Calculated properties

DFT (r2SCAN) run on a-InGaZnO4 at a low density of 5.24 g/cm³, In atom (with a share of the trapped electrons; neighbours O at 2.08, 2.20, 2.25 and 2.32 Å; nearest metal In at 2.74 Å; 4.47 Å from the defect) at interstitial H (charge -1; as a hydroxyl; nearest metals Zn at 2.5 Å, In at 2.7 Å, In at 2.7 Å, Zn at 3.1 Å and In at 3.3 Å) (remark: such values missed their lab check, which had only other elements; a learned potential made the glass; it may ionize in a larger cell; metals trap two of the electrons, and in HSE06 such forms are almost never as stable as charge +1; includes a lasting rearrangement of the glass) finished: quadrupole coupling constant C_Q of ¹¹⁵In = -359 MHz, electric field gradient asymmetry parameter = 0.64
PBEsol on rescaled r2SCAN geometries (VASP) run on Ge in Fd-3m, P on Ge's site at the intrinsic stacking fault on (111), charge +1 (remark: not checked against measurements) finished: ΔE_seg (site adjacent to the fault plane, nearest position, negative = segregation favored) = -0.029 eV
DFT (r2SCAN) run on amorphous gallium zinc oxide with an atomic Ga:Zn ratio of 1:5, O atom (bonded to 4 Zn; 3.94 Å from the defect) at an O vacancy (charge 0; the missing O was bonded to 4 Zn; nearest metals Zn at 1.5 Å, Zn at 1.7 Å, Zn at 2.0 Å, Zn at 2.1 Å and Zn at 2.8 Å) (remark: such values missed their lab check; a learned potential made the glass) finished: oxygen-17 quadrupolar coupling C_Q = -1.90 MHz, electric field gradient asymmetry parameter = 0.25
rev-vdW-DF2 run on α-cristobalite SiO2(101) with 4.9 single silanols per nm², band of the O-H stretch of OH bonded to Hf (the highest in wavenumber of 3 such; one mode per cell) at the reacting site before the step Hf-O-H* + SiH3(NiPr2) → Hf-O-SiH3* + HNiPr2 (earlier: HfCl4 binds at O-H and loses Cl as HCl, then H2O replaces the grafted group's Cl with OH, releasing HCl (three times)), 1.6 nm² cell (remark: such values missed their lab check in r2SCAN+rVV10) finished: harmonic frequency = 3804 cm-1
r2SCAN+rVV10 run on a free-standing (011) film of 8 cation layers cut from monoclinic (P21/c) HfO2, with 1 NH3 taken up on each face per 37 Å² cell (remark: not checked against measurements; sensitive to the arrangement of H) finished: abs. face-to-face vacuum-level offset = 0.01 eV, Δ(E_vac − E_VBM) relative to the bare film (bulk VBM, mean of the two faces) = -0.20 eV
r2SCAN+rVV10 run on isolated Cu adatom on single-layer MoSe2 (remark: this method missed its lab check on barriers) finished: E_a for hopping along the fast-diffusion direction = 0.329 eV
HSE06 ΔSCF on r2SCAN geometries run on diamond (C), substitutional N atom adjacent to a substitutional N atom, charge 0, atom: C with 1 N at 1.45 Å and 3 C at 1.52 to 1.55 Å, 1.4 Å from the defect (remark: such values missed their lab check) finished: ΔBE(C 1s) vs. defect-free bulk = 0.74 eV
B3LYP-D4/C-PCM with no outer waters run on aqueous [Ti(C7H4O3)(OH)2(H2O)2], distorted octahedral, singlet, ligand bound by 1 carboxyl O and 1 phenolic O; ligand, in any protonation state: salicylate finished: bond length from Ti to the ligand's phenolic O = 1.910 Å, bond distance between the titanium centre and the carboxyl O donor atom = 1.926 Å, smallest Ti–O bond length to a hydroxido ligand = 1.823 Å, Ti–OH bond length (max) = 1.837 Å, shortest Ti–O(water) distance = 2.161 Å, greatest titanium–oxygen bond length to an aqua ligand = 2.297 Å
ωB97M-V//ωB97X-D3(BJ) run on gaseous BCl(acac), name: (acetylacetonato)chloroboron (remark: not checked against measurements) finished: adiabatic electron affinity EA_ad = 0.30 eV
harmonic free energies on RPBE//rev-vdW-DF2 run on surface-bound NH3 on the mixed Hf/N-terminated (100) plane of HfN, 1.03 nm² surface supercell (remark: not checked against measurements; rough, and ignores reactions) finished: θ_eq(200 °C, 10 Pa NH3) = 0.0 per nm², θ_eq(300 °C, 10 Pa NH3) = 0.0 per nm², θ_eq(400 °C, 10 Pa NH3) = 0.0 per nm²
optB88-vdW//rev-vdW-DF2 run on surface step cyclo[CH(SiCl2)CHCHCHCH]* → (Cp)* + SiCl2* on the Si-terminated C54-TiSi2(111) surface (remark: the same calculation in rev-vdW-DF2 missed its lab check) finished: forward barrier E_a,fwd, referenced to the adsorbed reactant = 0.38 eV
ωB97M-V//ωB97X-D3(BJ) run on gas-phase reaction Hf(N(CH3)2)4 + Si(NH2)4 → Hf(NHSi(NH2)3)(N(CH3)2)3 + HN(CH3)2, second reactant: a molecular model of an amino group; surface modeled: silicon nitride (remark: not checked against measurements; another of the model's groups binds in the highest saddle, which may lie too low) finished: ΔH‡ (298 K, singlet path, vs. separated reactants) = -36.1 kJ/mol